Calculations on the gas-phase protolysis ScCp2Cl + HBr → ScCp2Br + HCl with ωB97X-D3(BJ) yield a change in entropy from reactants to products at 298 K and 1 bar of -10.3 J/(mol K) and a vibrational zero-point term in ΔrH of 1.2 kJ/mol.
Calculations on the gas-phase ligand exchange Pt(CH2CHCH2)2 + Ga(CH3)3 → Pt(CH2CHCH2)(CH3) + Ga(CH2CHCH2)(CH3)2 with ωB97X-D3(BJ) yield a change in entropy from reactants to products at 298 K and 1 bar of 46.8 J/(mol K) and a vibrational zero-point term in ΔrH of -2.8 kJ/mol.
Calculations on the oxidative addition Ru(PF3)4(g) + CH4(g) → RuH(CH3)(PF3)4(g) with ωB97X-D3(BJ) yield a change in entropy from reactants to products at 298 K and 1 bar of -156.1 J/(mol K) and a vibrational zero-point term in ΔrH of 3.1 kJ/mol.
Calculations on the oxidative addition Mo(CH2CHCHCH2)2(g) + SiH2Cl2(g) → Mo(CH2CHCHCH2)2(SiH2Cl)Cl(g) with ωB97X-D3(BJ) yield a change in entropy from reactants to products at 298 K and 1 bar of -206.0 J/(mol K) and a vibrational zero-point term in ΔrH of 13.5 kJ/mol.
With ωB97X-D3(BJ), we obtain for the vapor-phase protolysis WOF4 + HN(CH3)2 -> WO(N(CH3)2)F3 + HF a change in entropy from reactants to products at 298 K and 1 bar of -11.3 J/(mol K) and a vibrational zero-point term in ΔrH of -9.1 kJ/mol.
With ωB97X-D3(BJ), we obtain for the abstraction reaction Ga(C2H5)3 + Cl → Ga(CH3CH)(C2H5)2 + HCl in the gas phase a change in entropy from reactants to products at 298 K and 1 bar of 32.4 J/(mol K) and a vibrational zero-point term in ΔrH of -15.6 kJ/mol.
With ωB97X-D3(BJ), we obtain for the gas-phase ligand exchange Ru(EtCp)(dmpd) + AlCl3 → Ru(EtCp)Cl + Al(dmpd)Cl2 (dmpd: 2,4-dimethylpentadienyl) a change in entropy from reactants to products at 298 K and 1 bar of 52.7 J/(mol K) and a vibrational zero-point term in ΔrH of -5.6 kJ/mol.
With ωB97X-D3(BJ), we obtain for RuHCl(CO)3 + H2 → RuH2(CO)3 + HCl (gas-phase protonolysis) a change in entropy from reactants to products at 298 K and 1 bar of 25.6 J/(mol K) and a vibrational zero-point term in ΔrH of 6.1 kJ/mol.